[B2GP-PLYP-D3(BJ)//ωB97X-D3(BJ)] gaseous Zr(OMe)4(SMe2), name: (dimethyl sulfide)tetramethoxozirconium (remark: not checked against measurements): vertical IP = 8.81 eV, ionization energy (adiabatic) = 7.82 eV
[rev-vdW-DF2] atomic H adsorbed on Si-terminated C54-TiSi2(111) precovered with 13.9 H per nm², periodic surface cell of 1.36 square nanometres (remark: the surface itself rearranges; may include a further rebuilding of the surface): net Bader charge of the adsorbate = -0.63 e, adsorption-induced work function change = -0.05 eV, largest harmonic frequency of the adsorbed species = 1498 cm⁻¹